Computed values

When an O atom (bonded to 2 In and 1 Ga; 3.39 Å from the defect) at an O vacancy with one H 3.1 Å away (charge -1; as H on metal; the missing O was bonded to 3 Ga; the metals nearest to the vacant site are Ga at 1.6 Å, Ga at 2.3 Å, Ga at 2.6 Å, Ga at 3.0 Å and Zn at 3.2 Å) in amorphous In-Ga-Zn oxide (In:Ga:Zn = 1:4:1) is calculated with HSE06 on r²SCAN geometries (remark: such values missed their lab check; a learned potential made the glass; it may ionize in a larger cell; metals trap two of the electrons, and in HSE06 such forms are almost never as stable as charge +1; includes a lasting rearrangement of the glass), the ¹⁷O quadrupolar coupling constant C_Q is 6.05 MHz.
We ran HSE06 on r²SCAN geometries on an O atom (bonded to 1 In and 2 Ga; 2.87 Å from the defect) at an O vacancy (charge 0; the missing O was bonded to 3 Ga; nearest metals Ga at 1.5 Å, Ga at 1.5 Å, Ga at 2.4 Å, Ga at 3.0 Å and Ga at 3.0 Å) in amorphous In-Ga-O with In:Ga = 1:2 (remark: such values missed their lab check; a learned potential made the glass) and found that its ¹⁷O quadrupolar coupling constant C_Q is 5.25 MHz.